Computed values

We ran r2SCAN on Au5 Ge1 Sr2 (I4mm, tetragonal) and found that its σ_abs/V for a small spherical nanoparticle in water at λ = 400–700 nm is 24 μm²/μm³ and its σ_abs/V for a small spherical nanoparticle in water at λ = 700–1350 nm is 5.8 μm²/μm³. When Cr1 Ir6 Rh3 (P2_1/m, monoclinic) is calculated with r2SCAN, the orbital-resolved DOS at E_F for Cr 3d (eV⁻¹ per Cr atom) is 0.79, the orbital-resolved DOS at E_F for Rh 4d (eV⁻¹ per Rh atom) is 0.97 and the orbital-resolved DOS at E_F for Ir 5d (eV⁻¹ per Ir atom) is 0.80. When Co4 Cr1 Zr1 (F-43m, cubic) is calculated with r2SCAN, the ħω_p (intraband, unscreened) is 3.56 eV, the lowest-energy plasmon is 9.56 eV, the solar absorptance at zero transmittance is 38 %, the luminous transmittance T_lum for a 10 nm thin film is 17 % and the mean imaginary part of the interband dielectric function from 800 to 2500 nm is 45. When B2 Ir2 La3 N3 (I4/mmm, tetragonal) is calculated with r2SCAN, the first-neighbor distance r(B–N) is 1.49 Å, the first-neighbor distance r(Ir–B) is 2.22 Å and the first-neighbor distance r(La–N) is 2.51 Å. When In2 Sc3 Te6 (C2/m, monoclinic) is calculated with r²SCAN+rVV10, the ⟨q_Bader⟩(Sc) is 1.67 e, the ⟨q_Bader⟩(In) is 0.67 e and the ⟨q_Bader⟩(Te) is -1.06 e. When Ag1 Al1 Mg2 (Cmcm, orthorhombic) is calculated with r2SCAN, the ħω_p (intraband, unscreened) is 5.53 eV, the smallest principal Drude plasma energy ħω_p is 4.64 eV, the lowest-energy plasmon is 11.79 eV, the −ε_1/ε_2 at 633 nm is 0.84, the solar absorptance at zero transmittance is 23 % and the luminous transmittance T_lum for a 10 nm thin film is 15 %. When Fe1 Ni1 Si2 Zr1 (I-4m2, tetragonal) is calculated with r2SCAN, the orbital-resolved DOS at E_F for Zr 4d (eV⁻¹ per Zr atom) is 0.68, the orbital-resolved DOS at E_F for Fe 3d (eV⁻¹ per Fe atom) is 0.73, the orbital-resolved DOS at E_F for Ni 3d (eV⁻¹ per Ni atom) is 0.39 and the orbital-resolved DOS at E_F for Si 3p (eV⁻¹ per Si atom) is 0.14. When La2IrPd3As4 (P-4m2) is calculated with r2SCAN, the resistivity–mean free path product along the worst axis is 52.6 ×10⁻¹⁶ Ω m² and the spin polarization of the current is 12 %. We ran r2SCAN on Ag1 Ga2 Na1 S4 (I-4, tetragonal) and found that its avg. Bader vol. (Na) is 9.7 Å³, its avg. Bader vol. (Ag) is 23.2 Å³, its avg. Bader vol. (Ga) is 12.6 Å³ and its avg. Bader vol. (S) is 29.9 Å³. We ran r2SCAN on La5 Ni1 Zn2 (Pbam, orthorhombic) and found that its reflectance at 450 nm is 54 %, its reflectance at 550 nm is 62 %, its reflectance at 633 nm is 60 % and its reflectance at 650 nm is 61 %. We ran r2SCAN on Hf6 In1 Zn5 (Immm, orthorhombic) and found that its CIELAB lightness is 77, its color coordinate a* is 2, its yellowness (b*) is 0.00 and its C*_ab is 2. We ran r2SCAN on N1 O5 Sc6 (C2/m, monoclinic) and found that its luminous transmittance T_lum for a 10 nm thin film is 69 %, its hyperbolic bandwidth is 0.00 eV and its mean imaginary part of the interband dielectric function from 800 to 2500 nm is 29.